Within DFT-r2SCAN, a (100)-oriented surface of triclinic trizinc diantimonide (Zn3Sb2) (space group P-1, #2) (8.4 Å thick layer) is found to have an E_vac − E_CBM of 3.87 eV.